Simulation summary

Q: What does TM give for rock-salt CdS in Fm-3m (+3% biaxial strain in the (111) plane)?
A: The energy relative to the unstrained cell is 12.59 meV/atom and the mean in-plane stress, positive in tension is 3.470 GPa.

Task: estimate the PBEsol+U result for NdCdMg2 in Fm-3m (remark: doubtful: the run may have ended in a false, metastable or unconverged electronic or spin state).
Answer: density of states within about 0.4 eV of the Fermi level 1.264 states/eV per atom, spin polarisation near the Fermi level 59.53 % and largest spin moment on one atom 3.667 μB

Q: What does GGA-PBEsol give for Co10VNb in C2/m (remark: doubtful)?
A: The theoretical band gap is 0.0 eV.

Task: estimate the MACE-MPA-0 (machine-learned potential) result for Au2ZrHf in P4mm.
Answer: lowest optical phonon at the zone centre (negative if imaginary) 89.10 cm⁻¹

Q: What does r²SCAN give for MoVSi2C4 in P3m1 (at 4 GPa)?
A: The lowest optical phonon at the zone centre (negative if imaginary) is 87.63 cm⁻¹.

Task: estimate the evGW0@r2SCAN result for Sr2CaTe3 in P-3m1.
Answer: theoretical smallest direct gap 4.239 eV

Task: estimate the DD-r2SCANH result for KRbCdSnCl6 in R3.
Answer: theoretical smallest direct gap 4.896 eV

Task: estimate the r²SCAN result for AlPd2Ta in P4/mmm (+2% biaxial strain in the (001) plane).
Answer: lowest optical phonon at the zone centre (negative if imaginary) 116.0 cm⁻¹

Task: estimate the GGA-PBEsol result for InYNa2I6 in R3.
Answer: static permittivity 10

Task: estimate the MACE-MPA-0 (machine-learned potential) result for Zn3MgO4 in P-4m2.
Answer: lowest optical phonon at the zone centre (negative if imaginary) 103.3 cm⁻¹

Q: What does HSE12 give for Pd4Te in P-42_1c?
A: The volume is 17 Å³ per atom.

Task: estimate the evGW0@r2SCAN result for BeCsAs in C2/m.
Answer: theoretical smallest direct gap 2.804 eV

Task: estimate the PBEsol+DMFT result for Ni2MoHfGe4 in P4mm.
Answer: largest lasting moment of a d shell in the paramagnet 0.137 μB, largest instantaneous moment of a d shell 1.755 μB and mass enhancement of the quasiparticles 1.272

Task: estimate the GGA-PBEsol result for MoTiNb2 in F-43m.
Answer: volume 16 Å³ per atom

Q: What does GGA-PBEsol give for L12 Ni3Fe in Pm-3m (+2.4% biaxial strain in the (001) plane, other dimensions held)?
A: The theoretical band gap is 0.0 eV.

Task: estimate the r²SCAN result for Ag2SrSiTe4 in I222.
Answer: energy of formation -0.6 eV per atom

Task: estimate the r2SCAN+rVV10 result for PbSnSi2Te6 in P312.
Answer: volume 33 Å³ per atom

Q: What does MACE-MPA-0 (machine-learned potential) give for Al3W in Pmm2?
A: The volume is 15 Å³ per atom.

Q: What does HSE give for La2Y2PSbBi2 in P2/m (-1.2% biaxial strain in the (100) plane)?
A: The theoretical band gap is 0.0 eV.

Q: What does MACE-MPA-0 (machine-learned potential) give for Pd3S2 in R32 (remark: without LO-TO splitting)?
A: The top optical phonon is 208 cm⁻¹.

Q: What does r²SCAN give for Al4N3P in P3m1 (at 3 GPa)?
A: The density of states within about 0.2 eV of the Fermi level is 0.035 states/eV per atom.

Task: estimate the HSE result for Hg2Mg2Se3S in Pm.
Answer: mean distance from Se to its 4 nearest neighbours 2.614 Å and mean distance from S to its 4 nearest neighbours 2.548 Å

Q: What does HSE give for Ta2CO in P4/mmm (on the lattice of Zr2CO)?
A: The lowest optical phonon at the zone centre (negative if imaginary) is -191.6 cm⁻¹.

Q: What does LDA give for lutetium tantalate in Cmc2_1?
A: The hole mass (harmonic mean over directions) is 1.781 m_e.